Simulation summary

orthorhombic ordered Mg0.75Hg0.25O in Cmmm
functional: r2SCAN
averaged Mg self-IFC: 136 N/m
averaged Hg self-IFC: 170 N/m
averaged O self-IFC: 144 N/m